Computed values

When IrPt4Ni5 (P4/mmm, #123) is calculated with PET-OMat-S (machine-learned potential), the C44 is 117.3 GPa, the isotropic Poisson ratio (VRH) is 0.319, the aggregate compressional wave velocity VP is 4.629 km s⁻¹, the transverse elastic wave velocity in the polycrystal is 2.389 km s⁻¹ and the Debye temperature from elastic constants is 337.2 K.
We ran rev-vdW-DF2 on the (110) surface of Pb5S3Se2 (I4/mmm) (12.0 Å film) (remark: doubtful: it includes the strain energy of another functional's geometry) and found that its surface energy σ is 0.36 J m⁻².
We ran DFT (PBEsol) on the (001) surface of CrCu8 (I4/mmm) (5.4 Å film) (remark: doubtful) and found that its electronic density of states near the Fermi level (within about 0.2 eV) is 0.405 states/eV per atom.
When KRbAg2O4 (Amm2, #38) is calculated with HSE06 hybrid DFT, the calculated band gap is 2.61 eV.